DFT results

## gaseous YCl2(NiPr2), name: dichloro(diisopropylamido)yttrium
ωB97M-V//ωB97X-D3(BJ) results
Y 5s component of the MO hosting the attached electron after anion rearrangement: 44 %
Y 4d component of the MO hosting the attached electron after anion rearrangement: 29 %
contribution from outside the free atoms' occupied shells to the added electron's orbital in the rearranged anion: 24 %
rms radius of the added electron's orbital after rearrangement of the anion: 2.3 Å